Crystal, Symmetry, Case, Theory, Remark, Result
ZrPd6Zn, P4/mmm, "neutral Zr vacancy (V(Zr)), 32-site supercell", HSE06, -, density of states N(E) averaged over approximately EF ± 0.4 eV 0.569 states/eV per atom
AlGaPSb, Pm, -, PBEsol, -, heat of formation -0.2 eV atom⁻¹
Y4Ir4Ga, C2/m, -, r2SCAN, -, density of states N(E) averaged over approximately EF ± 0.4 eV 0.539 states/eV per atom
ZrGeO4(010) surface, P2_1/c, film 9.3 angstroms in thickness, HSE06, -, computed smallest direct gap 4.636 eV
CrB-type YGe, -, -, optPBE-vdW, -, density of states N(E) averaged over approximately EF ± 0.2 eV 0.512 states/eV per atom; average Fermi velocity 4.585 10⁵ m/s
HfRhPtZn, I-4m2, "neutral Pt-on-Zn antisite (Pt(Zn)), 32-site supercell", PBEsol, -, density of states N(E) averaged over approximately EF ± 0.4 eV 0.315 states/eV per atom
Ta10W8CoRu, I4/mmm, -, HSE12s, -, computed bandgap energy 0.0 eV
La2PdAs, Cmcm, "neutral As vacancy, 32-atom cell", r2SCAN, -, average outward relaxation of the first-neighbor shell around the defect 0.028 Å; maximum atomic displacement in the host lattice 0.079 Å
TiV4Mo, Cmmm, -, r2SCAN, -, average volume per atom 14 Å^3/atom
RbK3Na2As2, P3m1, "neutral H interstitial, 32-atom cell, from the pure elements", r2SCAN+D4, -, formation energy 0.3 eV
Zn3Ga2Ge3N8, Cmm2, "Pb at the Ga position (Pb(Ga)) (site 1 of 2), 1/4 substitution", HSE06, doubtful: it includes the strain energy of another functional's geometry, substitutional energy 4.2 eV
SrAu2Ag2, I4/mmm, "Pd at the Ag position (Pd(Ag)), 1/10 substitution", r2SCAN, -, cell length a 4.177 Å; length of lattice vector c 12.88 Å; ⟨d⟩ from the doped site to its 8 NNs 2.848 Å; ΔV/V (per-atom volumes) -0.849 %
Mg2Ga, P-62c, "Sn at the Mg position (Sn(Mg)) (13-fold site), 4.17% Sn-doped", PBEsol, -, density of states N(E) averaged over approximately EF ± 0.4 eV 0.352 states/eV per atom
La3Bi2Te, P-3m1, "neutral Te vacancy (V(Te)), 24-atom host supercell, chemical potentials taken from the elemental phases", r2SCAN, -, formation energy 4.7 eV
SrGaSi, I41md, "Y substituting for Sr, 1 in 10", r2SCAN, -, density of states N(E) averaged over approximately EF ± 0.4 eV 0.350 states/eV per atom
MgRu2Ge2, I4/mmm, "Os substituting for Ru, 1 in 10", r2SCAN, -, density of states N(E) averaged over approximately EF ± 0.4 eV 0.342 states/eV per atom
Sc2Au2Zn3, -, "(100) thin film, ~9 Å thick, indexed on the ordered crystal's axes, outermost Au replaced by Ag", vdW-DF-C09, -, E_vac − EF 3.2 eV
TiGeO4, Pmmm, -, HSEsol, -, computed widest DOS gap near the Fermi level EF 3.185 eV; computed electronic gap between occupied and empty levels 3.185 eV
Ag2HgSnSe2Te2, Fmm2, "Bi substituting for Hg, 1 in 4", r2SCAN, -, cell length a 9.059 Å; b lattice parameter 9.036 Å; length of lattice vector c 12.32 Å; ⟨d⟩ from the doped site to its 4 NNs 2.941 Å; ΔV/V (per-atom volumes) 1.509 %
Li2PbSnS2Se2, P2, -, PBEsol, -, computed bandgap energy 1.5 eV
Ti2Mn8AlGa, P-4m2, -, vdW-DF2, -, density of states N(E) averaged over approximately EF ± 0.4 eV 1.280 states/eV per atom
Bi2O2S, Pnnm, "(100) surface, 3.8 Å film", LDA, -, ionisation energy 5.2 eV
Pt2Cu5Ge, Pbam, "neutral Ge vacancy (V(Ge)), 32-site supercell", PBEsol, -, density of states N(E) averaged over approximately EF ± 0.4 eV 0.304 states/eV per atom
Sc2InAlN4, R3m, "P at the N position (P(N)) (next to 3 Al and 3 In), 1/16 substitution", DD-PBE0, -, computed widest DOS gap near the Fermi level EF 1.498 eV; computed electronic gap between occupied and empty levels 1.498 eV